{"compound": "Si dangling bond (backed by one Ge, one O and one Si) with added OH near the interface of SiO2 on Si0.5Ge0.5(001) strained to Si", "system": "located in Si0.5Ge0.5, interface 2 at a distance of 0.7 Å", "method": "DFT-r2SCAN", "remark": "one site in one model; the site was built around H, so may be tight; a lower structure may be missing; not checked against measurements", "binding energy (positive if bound) relative to a free OH radical, charge 0 before and after [eV]": 4.52, "OH removal energy to a free OH radical with EF at the Si0.5Ge0.5 valence-band maximum [eV]": 4.52, "binding energy (positive if bound) relative to a free OH radical, Fermi level at mid-gap of Si0.5Ge0.5 [eV]": 4.52, "binding energy (bound if positive) w.r.t. the free OH radical, n-type limit with EF at the CBM of Si0.5Ge0.5 [eV]": 4.52}
{"compound": "V_O+OH defect near the interface of a Si4O5N2 layer on Si(001)", "system": "at a depth of 0.3 Å in amorphous Si4O5N2 from interface 1", "method": "HISS", "remark": "one site in one model; a lower structure may be missing; a nearby site is lower; a lower state of another sort isn't counted; its depth differs with its charge; not checked against measurements", "OH removal energy to a free OH radical with EF at the silicon valence-band maximum [eV]": 3.88}